Simulation summary

## LiTlO in No. 59
rVV10 results
bulk modulus: 33 GPa

## AgNi₂VS₄ in No. 111
GGA-PBEsol results
formation energy: -0.6 eV/atom